Simulation summary

According to LAK on r2SCAN geometries, an O atom (bonded to 2 In and 2 Zn; to 2 In and 1 Zn without the defect; 3.82 Å from the defect) at interstitial H (charge -1; as a hydroxyl; nearest metals Zn at 2.5 Å, In at 2.8 Å, In at 2.8 Å, Ga at 3.0 Å and Ga at 3.1 Å) in In-Ga-Zn oxide (amorphous, 4:1:1 metal atomic ratio) (remark: such values missed their lab check; a learned potential made the glass; it may ionize in a larger cell; metals trap two of the electrons, and in HSE06 such forms are almost never as stable as charge +1) has a quadrupole coupling C_Q of ¹⁷O of 1.55 MHz.
According to DFT (PBEsol), a lone Ag adatom at a step of Mo(110) whose edge runs along a close-packed row (remark: the same calculation in r2SCAN+rVV10 missed its lab check on metal adatoms) has an adsorption energy at the step's foot, from the free atom (negative if bound) of -3.457 eV.
At the r2SCAN meta-GGA level, an O atom (of a hydroxyl; neighbours Ga at 1.86 Å (which has 4 O), In at 2.09 Å (6 O); H at 1.034 Å; 1.03 Å from the defect) at interstitial H (charge +1; as a hydroxyl; nearest metals Ga at 2.5 Å, Ga at 2.5 Å, In at 2.6 Å, Ga at 2.7 Å and In at 3.1 Å) in amorphous In-Ga-Zn oxide (In:Ga:Zn = 2:2:1) (remark: such values missed their lab check; a learned potential made the glass) shows a quadrupole coupling C_Q of ¹⁷O of 5.87 MHz and a field-gradient asymmetry η of 0.29.
According to rev-vdW-DF2//r2SCAN+rVV10, Hf(NMe2)4 adsorbed on hydroxylated bixbyite In2O3(111), with 3.4 bridging OH per nm² (coverage 0.56 per nm², intact) (remark: not checked against measurements; at best metastable, as a reacted form is lower in r2SCAN+rVV10; a bond of the surface opens) has an adsorption energy (negative if bound) of -1.60 eV.
At the HSE06 hybrid DFT level, interstitial N in HZO (space group Pc, No. 7) (polar orthorhombic phase, Hf and Zr in alternate (001) planes, charge -2, spin 1/2, about C1 symmetry, nucleus: O with 2 Zr at 2.03 to 2.61 Å and 2 Hf at 2.08 to 2.15 Å, 2.55 Å from the atom with the most spin) (remark: this charge is never the stable one) shows an isotropic ¹⁷O hyperfine coupling a of -11.5 MHz, an axial ¹⁷O hyperfine coupling b (A∥ = a + 2b) of -4.01 MHz, a net spin on the atom (in its Voronoi cell) of 0.024 electrons, a net s spin on the atom (in its PAW sphere) of 0.001 electrons and a net p spin on the atom (in its PAW sphere) of 0.018 electrons.
According to rev-vdW-DF2, SiCl(CH3)3(ads) → Si(CH3)3(ads) + Cl(ads) on the Ir(111) surface (remark: this method missed its lab check) has an activation barrier from the adsorbed reactant of 0.80 eV and an energy of the transition state relative to the gas-phase reactant of 0.18 eV.
According to LC-ωPBE-D3(BJ)/SMD//B3LYP-D4, the aqueous cleavage of the Si-Si bond of SiH(OSiH3)(SiH3)-SiH3 (a cluster model of silicon's native oxide) by water (3 further explicit waters, in pure water, associative path) (remark: this method missed its lab check; in ωB97M-V/SMD it lies below a neighboring minimum, so is no barrier from that side) has a Gibbs energy of the second transition state relative to the separated reactants (H transfer, 25 °C) of 85.5 kJ/mol.
At the PBE0-D3(BJ) level, the gas-phase reaction Si(NEt2)4 → SiH(NEt2)3 + EtN=CHMe (remark: not checked against measurements) shows a reaction enthalpy at 298 K of 147.2 kJ/mol and a reaction entropy at 298 K and 1 bar of 241 J/(mol K).
According to HSE06 hybrid DFT, an O vacancy near the interface of a Hf0.5Zr0.5O2 and SiO2 bilayer on Si(001), Hf0.5Zr0.5O2 outermost (1.7 Å into the amorphous SiO2 from interface 3, the second interface of SiO2 with Hf0.5Zr0.5O2, at a site bonded to 2 Si) (remark: one site in one model) has a net spin moment (charge state +1) of 1 μB, a shortest distance across the vacancy, Si-Si (charge state +1) of 3.87 Å and a largest Hirshfeld spin of one atom, on Si (charge state +1) of 0.62 μB.
At the LAK on r2SCAN geometries level, a Zn atom (bonded to 4 O; to 5 O without the defect; 2.40 Å from the defect) at an O vacancy (charge 0; the missing O was bonded to 3 In and 1 Zn; nearest metals In at 1.7 Å, In at 2.1 Å, Zn at 2.4 Å, In at 2.7 Å and Zn at 3.1 Å) in In-Ga-Zn oxide (amorphous, 4:2:3 metal atomic ratio) (remark: such values missed their lab check; a learned potential made the glass; it may ionize in a larger cell) shows a quadrupole coupling C_Q of ⁶⁷Zn of 38.2 MHz.
At the r2SCAN meta-GGA level, wurtzite Al0.75Sc0.25N doped with 8.33% Y on the cation sites ((0001) epitaxial film, 0% biaxial strain, alloy modeled by one Al32Sc12Y4N48 SQS) (remark: the same calculation in r2SCAN+rVV10 missed its lab check) shows an optical permittivity perpendicular to c of 5.02 and an optical permittivity along c of 5.20.
At the HSE06 hybrid DFT level, tetragonal (P42/nmc) ZrO2 with Zn on 3.12% of the cation sites and W on 3.12% of the cation sites (stress-free, one quasi-random Zr30ZnWO64 cell) (remark: not checked against measurements; the tetragonal cell is distorted, and is tetragonal only on average) shows a mean optical permittivity of 4.71.
At the r2SCAN with HSE06 band edges level, interstitial F in rutile (titanium dioxide) (atoms exchanged with reservoirs of the pure elements) (remark: a lower state may be missing; the guest may have taken a host atom's site; not checked against measurements) shows a formation energy with Fermi level in mid gap of 0.09 eV and a most stable charge with Fermi level in mid gap of 1 e.
At the rev-vdW-DF2//r2SCAN+rVV10 level, the reaction Hf(NMe2)4 → C8H23HfN4* + H* (by C-H scission; Hf(NMe2)4 = tetrakis(dimethylamido)hafnium) at a full inhibitor layer of (dimethylamino)trimethylsilane (bound by SiMe3(NMe2) → SiC5H14N* + ½ H2; 2.0 per nm²) on clean Co(0001) (lateral cell area: 1.47 nm²) (remark: not checked against measurements; the inhibitors move aside, over an unknown barrier) shows a reaction energy (from the separated reactants to the adsorbed products) of -0.10 eV.
According to HSE06-D3//r2SCAN+rVV10, MoCl5 adsorbed on silicon (100)-(2×1) terminated with one Cl per dimer atom (molecular adsorption, coverage 0.85 nm⁻²) (remark: not checked against measurements) has an adsorption energy (negative if bound) of -0.52 eV.
According to optB88-vdW//r2SCAN+rVV10, (cyclopentadienyl)tris(dimethylamido)hafnium adsorbed on a full inhibitor layer of 1-hexyne (bound by BuCCH → C6H9* + ½ H2; 6.3 per nm²), less one molecule per cell, on clean Ru(0001) (lateral cell area: 1.57 nm²) (remark: not checked against measurements) has a molecular adsorption energy (negative if bound) of -0.78 eV.
According to optB88-vdW//rev-vdW-DF2, the reaction ZrBr3* → ZrBr2* + Br* on Si-terminated ZrSi2(021) (axes c < a < b) (remark: this method puts whole depositions too far uphill) has a reaction energy (each species adsorbed separately) of -0.05 eV.
At the TASK level, Heusler MgNi2In (space group Fm-3m) (remark: not checked against measurements) shows a Fermi surface area summed over both spins of 40.3 Å⁻², a mean Fermi velocity of 7.16 ×10⁵ m/s and a density of states at the Fermi level of 0.524 states/(eV atom).
According to scalar-relativistic r2SCAN, a single gas-phase pair of neutral B and N atoms (for the lowest-energy unrestricted determinant found) has an expectation value of S² (0.6 Å apart) of 2.00, an expectation value of S² (0.7 Å apart) of 2.00, an expectation value of S² (0.8 Å apart) of 2.00, an expectation value of S² (0.9 Å apart) of 0.96, an expectation value of S² (1 Å apart) of 0.85 and an expectation value of S² (1.1 Å apart) of 0.78.
At the HSE06 hybrid DFT level, a substitutional Y impurity at the Sc site in cubic scandia (space group Ia-3, No. 206) (Wyckoff 24d, CN = 6 (O), d_avg = 2.12 Å) (remark: this charge state isn't settled) shows a distance from the Y atom to its nearest neighbour, O (charge +2) of 2.16 Å and a displacement of the Y atom from the lattice site (charge +2) of 0.18 Å.
According to r2SCAN meta-GGA, N_i diffusion in α-tungsten (path: the lowest for long-range travel) (remark: the same calculation in PBEsol missed its lab check) has a migration volume (positive if pressure raises the barrier) of 1.5 Å³, a slope of the migration barrier with tensile biaxial strain in the (110) plane (minimum over orientations) of -57 meV/%, a slope of the migration barrier with tensile biaxial strain in the (110) plane (maximum over orientations) of 6 meV/%, a slope of the migration barrier with tensile strain under uniaxial stress along [100] (minimum over orientations) of -43 meV/% and a slope of the migration barrier with tensile strain under uniaxial stress along [100] (maximum over orientations) of 44 meV/%.
According to HSE06 on r2SCAN geometries, the Si primary knock-on atom (PKA) in silicon nitride (β-Si3N4 structure, bonded to 4 N, 182-atom cell at 0 K, kicked along [0.18 -0.36 0.18 -1], 49° from pointing at a bonded neighbour, on a line that passes 0.8 Å from the Si atom 4.1 Å ahead, one trajectory after a recoil of 67.5 eV) (remark: not checked against measurements) has an energy stored in the relaxed damage of 9.50 eV.
At the PBE0-D3(BJ)//ωB97X-D3(BJ) level, Ge(OH)3⁻ formation by electron attachment to gas-phase GeF(OH)3 with loss of a neutral fluorine atom (remark: not checked against measurements) shows a thermochemical threshold energy at 0 K of 2.92 eV.
At the r2SCAN-D4//PBE0-D3(BJ) level, the gas-phase reaction SiF3(OiPr) → SiF2(OiPr) + F shows a bond dissociation enthalpy at 298 K of 665.9 kJ/mol.
At the a collision-limit estimate on r2SCAN-D4//PBE0-D3(BJ) level, the gas-phase reaction Hf(OH)(OMe)3 → Hf(OMe)3 + OH (remark: not checked against measurements) shows a log10 of an upper bound on the high-pressure rate constant in s⁻¹ (200 °C) of -39.0, a log10 of an upper bound on the high-pressure rate constant in s⁻¹ (300 °C) of -29.0 and a log10 of an upper bound on the high-pressure rate constant in s⁻¹ (400 °C) of -21.9.
At the r2SCAN+rVV10 on rev-vdW-DF2 geometries level, an ordered monolayer of the phosphonic acid C12H11O3P (R-PO(OH)2 → RPO3H* + ½ H2, R = biphenyl-4-yl) on bare (100)-oriented TiN surface (molecular coverage 4.48 nm⁻², 2 per periodic cell) (remark: not checked against measurements) shows a reaction energy per molecule (from the uncoated surface and the gas, negative if favourable) of -3.96 eV and a work function of the uncoated surface of 2.79 eV.
At the r2SCAN+rVV10 level, (Li, Hf)-codoped w-AlN with Li on 8.33% and Hf on 16.7% of cation sites (no applied stress, one SQS realization with cell contents Al36Hf8Li4N48, uniformly poled (one domain)) (remark: this method missed its lab check) shows a piezoelectric constant d33 of 16.1 pm/V, a piezoelectric constant d31 of -5.8 pm/V, a piezoelectric constant d15 of -3.9 pm/V and a piezoelectric constant d33,f of a clamped film (along c) of 10.17 pm/V.
At the harmonic transition-state theory on RPBE//rev-vdW-DF2 level, the reaction Ti(N(CH3)2)4* → Ti(N(CH3)2)3* + N(CH3)2* on Si-terminated C54-TiSi2(111) precovered with 8.8 Cl per nm² (simulation cell of 1.82 nm² in the surface plane) (remark: the surface itself rearranges; an adsorbed state may be short-lived; only a state on top of the layer, and a chemisorbed one may have been missed; the layer rearranges into a higher form than its reference, and a lower one may exist; may include a further rebuilding of the surface; only an estimate, as no saddle converged; may be too fast, as any rise to the separated fragments isn't counted; the reactant is unbound in this method, so this means little) shows a log10 of the forward rate constant in s⁻¹ (200 °C) of -15.3, a log10 of the forward rate constant in s⁻¹ (300 °C) of -11.1 and a log10 of the forward rate constant in s⁻¹ (400 °C) of -8.1.
According to PBEsol (partly with r2SCAN force constants) + T-matrix and Boltzmann transport, interstitial Ni in wurtzite aluminum nitride (space group P63mc, No. 186) (1 × 10²⁰ neutral defects per cubic centimeter) (remark: the same calculation in r2SCAN missed its lab check) has a lattice thermal conductivity at 300 K (perpendicular to c) of 138 W/(m K) and a lattice thermal conductivity at 300 K (along c) of 138 W/(m K).
According to r2SCAN-D4//ωB97X-D3(BJ), the reaction of InCl3 with SiH2Cl2 to form In(SiHCl2)Cl2 and HCl in the gas phase (remark: not checked against measurements) has a reaction enthalpy at 298 K of 65.9 kJ/mol.
According to DD-PBE0, low-density a-InGaZnO4 (4.75 g/cm³) with interstitial O (at a site where it rests at charge 0 as a peroxide ion, with O bonded to Ga at 1.86 Å, and O bonded to Zn at 1.97 Å, In at 2.14 Å) (remark: a learned potential made the glass; not checked against measurements, and a related check on crystals missed; a single hole may be bound too weakly; one site in one model) has a transition level below conduction band (0/-1) of 1.16 eV, a transition level below conduction band (-1/-2) of 1.93 eV, a transition level above valence band (0/-1) of 2.94 eV and a transition level above valence band (-1/-2) of 2.17 eV.
At the DFT (PBEsol) level, anatase TiO2 with 4 interstitial H and 1 Ti vacancy in 8 formula units (most stable configuration found, fully relaxed cell, P1 symmetry) (remark: not checked against measurements) shows a lowest zone-center optical phonon (27-atom cell, no LO-TO splitting) of 70 cm-1 and a highest zone-center optical phonon (27-atom cell, no LO-TO splitting) of 3179 cm-1.